compound & space group & case & theory & remark & result \\
\hline
SrCaTi2O6 & I-42m & neutral Sr-on-Ca antisite, 40-atom cell & r2SCAN & - & average outward relaxation of the first-neighbor shell around the defect 0.066 Å; maximum atomic displacement in the host lattice 0.102 Å \\
Lu$_{2}$O$_{4}$Zn & C2/m & neutral vacancy on the O sublattice (site 2 of 4), supercell size: 28 atoms & HSE06 & - & average outward relaxation of the first-neighbor shell around the defect -0.052 Å; maximum atomic displacement in the host lattice 0.466 Å \\
Pb2SSe & P4/mmm & neutral Se-on-S antisite, 32-atom cell & r2SCAN & - & average outward relaxation of the first-neighbor shell around the defect 0.048 Å; maximum atomic displacement in the host lattice 0.050 Å \\
Ni$_{6}$PdW & P4/mmm & neutral vacancy on the W sublattice, supercell size: 32 atoms & r2SCAN & - & average outward relaxation of the first-neighbor shell around the defect -0.043 Å; maximum atomic displacement in the host lattice 0.054 Å \\
BCCoLa & P4/nmm & neutral antisite B on the C sublattice, supercell size: 32 atoms & r2SCAN & - & average outward relaxation of the first-neighbor shell around the defect 1.336 Å; maximum atomic displacement in the host lattice 1.336 Å \\
Mg$_{5}$Sn$_{2}$ & C2/c & neutral vacancy on the Sn sublattice, supercell size: 28 atoms & r2SCAN & - & average outward relaxation of the first-neighbor shell around the defect -0.167 Å; maximum atomic displacement in the host lattice 0.502 Å \\
GaLaNi & P6$_{3}$/mmc & neutral vacancy on the Ni sublattice, supercell size: 24 atoms & r2SCAN & - & average outward relaxation of the first-neighbor shell around the defect 0.172 Å; maximum atomic displacement in the host lattice 0.172 Å \\
FeNi$_{3}$P$_{2}$ & C2/c & neutral vacancy on the Ni sublattice (6-fold site), supercell size: 24 atoms & PBEsol & doubtful: the result may have an error that comes from the set-up or the analysis & average outward relaxation of the first-neighbor shell around the defect -0.096 Å \\
Nb2CoPt & P4/mmm & neutral Co vacancy, 32-atom cell & PBEsol & - & average outward relaxation of the first-neighbor shell around the defect 0.006 Å; maximum atomic displacement in the host lattice 0.027 Å \\
S$_{2}$Sc$_{6}$SeTe$_{3}$ & C2/m & neutral antisite Sc on the Te sublattice (site 2 of 2), supercell size: 36 atoms & r2SCAN & - & average outward relaxation of the first-neighbor shell around the defect -0.041 Å; maximum atomic displacement in the host lattice 0.375 Å \\
AlGa$_{3}$N$_{4}$ & I-42m & neutral vacancy on the N sublattice, supercell size: 32 atoms & PBEsol & - & average outward relaxation of the first-neighbor shell around the defect -0.059 Å; maximum atomic displacement in the host lattice 0.085 Å \\
In$_{2}$MgZr$_{9}$ & P4/mmm & neutral vacancy on the In sublattice, supercell size: 24 atoms & r2SCAN & - & average outward relaxation of the first-neighbor shell around the defect -0.020 Å; maximum atomic displacement in the host lattice 0.037 Å \\